Calculations on an O vacancy near the interface of amorphous Al2O3 on ZnO(11-20) (5.5 Å into the ZnO from interface 1, at a site bonded to 4 Zn, Fermi level at the VBM of ZnO, against O2 molecules) with DFT-r2SCAN (remark: one site in one model; not checked against measurements) yield a formation energy for a defect charge of +2 of 2.71 eV, a formation energy for a defect charge of +1 of 3.65 eV and a formation energy for a defect charge of 0 of 4.03 eV.
Calculations on CH3CHOH* on PF3-precovered Ir(111), 2.9 PF3 nm⁻² (surface cell area 1.03 nm²) with rev-vdW-DF2 (remark: this method missed its lab check on clean surfaces) yield a ΔE_form with CH4, H2O and H2 gases as the energy reference of 1.06 eV and an adsorption energy relative to that on the clean surface (positive = destabilized) of -0.08 eV.
Calculations on adsorbed AlI2 on CoAl(110) (mixed Al/Co termination, Cl precoverage 6.6 nm⁻²) (surface cell area 0.91 nm²) with RPBE//rev-vdW-DF2 (remark: the same calculation in rev-vdW-DF2 missed its lab check on clean surfaces; an adsorbed state may be short-lived) yield a formation energy E_f with respect to solid aluminum and gaseous HI and H2 of -2.16 eV.
Calculations on amorphous indium gallium zinc oxide (In:Ga:Zn = 2:1:2 in atomic ratio) with interstitial chlorine (at a site where it rests at charge -1 as a chloride ion, with Cl bonded to Zn at 2.57 Å, Ga at 2.60 Å, Zn at 2.63 Å, In at 2.66 Å, In at 2.98 Å, Fermi level at the conduction band minimum, against ½Cl2) with DFT-r2SCAN (remark: a learned potential made the glass; not checked against measurements; one site in one model) yield an energy of formation for charge state -1 of -0.50 eV.